Simulation summary

ordered In0.75Ga0.25P0.75As0.25 in Cm, No. 8, (001) plane strained biaxially by -2.4% | HSE (remark: without LO-TO splitting) | top zone-centre optical mode: 372 cm^-1